DFT results

## Ag3H2F (space group No. 139)
r2SCAN results
energy of formation: -0.19 eV per atom

## FrBrCl (space group C2/m)
r2SCAN results
energy of formation: -1.56 eV per atom